Computed values

r²SCAN gives rhombohedral Ti₄SnSe₈ in R-3m a net moment of 0.15 μB/atom.
r2SCAN+U gives Mn2SnF6 in P-31m a net moment of 0.00 μB/atom.
r²SCAN gives tetragonal Cr₃Pt₁₂Al in P4/mmm a net moment of 0.55 μB/atom.
r2SCAN+U gives orthorhombic MgMn₄O₈ in Imm2 a net moment of 0.46 μB/atom.
r²SCAN predicts that K2Cr3S6 in C2/m has a net moment of 0.73 μB/atom.
r²SCAN predicts that tetragonal Zr₂Ti₅NbCo₂ in P4/mbm has a net moment of 0.00 μB/atom.
r²SCAN predicts that hexagonal Zr₃Ti₂Ga₃ in P6₃/mcm has a net moment of 0.22 μB/atom.
r²SCAN predicts that Sc2NbMn5B2 in P4/mbm has a net moment of 0.99 μB/atom.
r²SCAN gives monoclinic Fe₆Zn₂Al in C2/m a net moment of 1.66 μB/atom.
r²SCAN gives orthorhombic Cs₂AgPtO₄ in Amm2 a net moment of 0.00 μB/atom.
r2SCAN+rVV10 predicts that orthorhombic Fr₂NbNiS₄ in Fddd has a net moment of 0.00 μB/atom.
r²SCAN gives tetragonal Ti₃Al in I4/mmm a net moment of 0.00 μB/atom.